First-principles data

Measurements on MnSi (P213) find a saturation moment per atom of 0.2 μB (below Curie temperature).
Q: What does r2SCAN meta-GGA give for B20 MnSi?
A: The magnetic moment per atom is 1.01 Bohr magnetons per atom.

Task: estimate the r2SCAN meta-GGA result for FePd6Zn5 in No. 12.
Answer: magnetic moment per atom 0.30 Bohr magnetons per atom

Q: What does GGA-PBEsol give for a (110)-oriented surface of CrMnRuSb in No. 216 (4.3 Å film) (remark: doubtful: the cells may be in different spin or electronic states, so their differences needn't come from the stated change)?
A: The magnetic moment per atom is 1.95 Bohr magnetons per atom.

Task: estimate the HSE06 hybrid DFT result for CoCu2O2Se2Sr2 in No. 139.
Answer: magnetic moment per atom 0.33 Bohr magnetons per atom

Q: What does GGA-PBEsol give for a (100)-oriented surface of GeSbV in No. 129 (3.6 Å film)?
A: The magnetic moment per atom is 0.61 Bohr magnetons per atom.

Q: What does HSE06 hybrid DFT give for a (110)-oriented surface of NiO4V in No. 15 (4.5 Å film)?
A: The magnetic moment per atom is 0.17 Bohr magnetons per atom.

Q: What does GGA-PBEsol give for Cr2MnO8Ti in No. 8?
A: The magnetic moment per atom is 0.58 Bohr magnetons per atom.

Task: estimate the optB88-vdW result for the (100) surface of TiCo5 in Cmmm (7.0 Å film) (remark: doubtful).
Answer: magnetic moment per atom 1.03 Bohr magnetons per atom

Task: estimate the GGA-PBEsol result for a (10-11)-oriented surface of AlFe3Ge in No. 166 (8.4 Å film).
Answer: magnetic moment per atom 0.96 Bohr magnetons per atom

Task: estimate the r2SCAN meta-GGA result for a (110)-oriented surface of CoH6LaSr in No. 216 (7.7 Å film) (remark: doubtful).
Answer: magnetic moment per atom 0.22 Bohr magnetons per atom

Task: estimate the DFT-LDA result for a (11-20) film of FePt2Au (about 8 Å thick, with Ag for the outermost Au).
Answer: magnetic moment per atom 0.92 Bohr magnetons per atom

Q: What does r2SCAN meta-GGA give for a (10-10)-oriented surface of Ag2Cr2Se6Ti in No. 162 (10.8 Å film)?
A: The magnetic moment per atom is 0.55 Bohr magnetons per atom.

Task: estimate the GGA-PBEsol result for CoCu2Pt3 in No. 25.
Answer: magnetic moment per atom 0.39 Bohr magnetons per atom

Q: What does optB88-vdW give for Co2Nb3RuSi3 in No. 38?
A: The magnetic moment per atom is 0.00 Bohr magnetons per atom.

Task: estimate the v2-sregTM result for a (110) thin film of CoFe5Ni4 (about 8 Å thick ({310} on the underlying tetragonal axes), with Pt for the outermost Fe).
Answer: magnetic moment per atom 1.63 Bohr magnetons per atom

Q: What does HISS give for a (110) film of Mg2Sc2MnS6 (about 10 Å thick (on the ordered crystal's own axes), with Te for the outermost S)?
A: The magnetic moment per atom is 0.45 Bohr magnetons per atom.

Q: What does DFT-LDA give for Mn2P4Sc2Ti3Zr in No. 8?
A: The magnetic moment per atom is 0.26 Bohr magnetons per atom.

Q: What does r2SCAN meta-GGA give for a (11-20)-oriented surface of CuF6LiNa in No. 149 (7.5 Å film)?
A: The magnetic moment per atom is 0.19 Bohr magnetons per atom.

Task: estimate the GGA-PBEsol result for NiGeO3 in R-3.
Answer: magnetic moment per atom 0.40 Bohr magnetons per atom

Task: estimate the GGA-PBEsol result for a (100)-oriented surface of Ag3Co5 in No. 44 (3.9 Å film).
Answer: magnetic moment per atom 1.13 Bohr magnetons per atom

Task: estimate the GGA-PBEsol result for a (110)-oriented surface of In4MnRh5 in No. 123 (4.5 Å film).
Answer: magnetic moment per atom 0.40 Bohr magnetons per atom

Q: What does r2SCAN meta-GGA give for FeSnPb in Ima2?
A: The magnetic moment per atom is 0.90 Bohr magnetons per atom.

Task: estimate the r2SCAN meta-GGA result for a (110) thin film of Al4CoCuRu2 (about 8 Å thick).
Answer: magnetic moment per atom 0.09 Bohr magnetons per atom

Task: estimate the GGA-PBEsol result for TlCuBiCl6 in C2.
Answer: magnetic moment per atom 0.11 Bohr magnetons per atom